compound & symmetry & case & method & remark & E_form [eV per atom] & experiment \\
\hline
LiZnCl3 & C2/m & sheet, 1 layer & rVV10 & - & -1.5 & - \\
Ir6ZrHfB & F-43m & - & mBEEF & - & -0.9 & - \\
Zn3TeS2 & Cmc21 & - & GGA-PBEsol & - & -0.6 & - \\
PtTi2Ge2 & P4/mbm & - & r²SCAN+SOC & - & -0.7 & - \\
MoVTe4 & Cm & - & HSE06+D3(BJ) & doubtful: it includes the strain energy of another functional's geometry & -0.3 & - \\
Au6LuY & Pmm2 & - & optPBE-vdW & - & -0.7 & - \\
RuHfPb2O6 & I4/m & - & r²SCAN & - & -1.9 & - \\
AlPtW6 & Pm-3 & - & LDA & doubtful: it includes the strain energy of another functional's geometry & -0.1 & - \\
orthorhombic Ba2SiO4 & - & - & LDA & doubtful: it includes the strain energy of another functional's geometry & -3.4 & formation enthalpy -2287.8 kJ/mol (298 K) \\
W2Ta3C5 & Immm & - & r²SCAN & - & -0.3 & - \\
TaIr2Ga & I4/mmm & - & r²SCAN & - & -0.7 & - \\
Cu4Mg2TiSnS2Te6 & Cm & - & PET-OMat-S (machine-learned potential) & - & -0.4 & - \\
Sn2Cu & Pnma & - & r²SCAN+SOC & doubtful: it includes the strain energy of another functional's geometry & 0.1 & - \\
Mg5Cu & P-62m & - & rVV10 & doubtful: it includes the strain energy of another functional's geometry & 0.0 & - \\
Hf2PtGa2 & C2/m & - & HSE & doubtful: it includes the strain energy of another functional's geometry & -0.8 & - \\
Al6Rh2NiCo2Ru & Pmm2 & - & r²SCAN & - & -0.8 & - \\